Calculated properties

neutral aqueous hydrolysis of Hf(OH)3–OHf(OH)3 (a cluster mimicking HfO2) at the Hf–O bond, hydrolysis pathway, in pure water, 6 extra water molecules treated explicitly by PBE0-D3(BJ)/SMD//B3LYP-D4 (remark: this method missed its lab check; the metal has fewer neighbors than in many solids, so may react far more easily than its film; the metal may hold too few waters; ωB97M-V's barriers on metals are below measured ones; forms with a further bridge, which can be much lower, were left out) → overall free-energy barrier ΔG‡ (25 °C, largest climb from the reactants or any earlier minimum) 51.5 kJ mol⁻¹, log10 of the Eyring rate constant per bond (s⁻¹) in pure water at 25 °C 3.8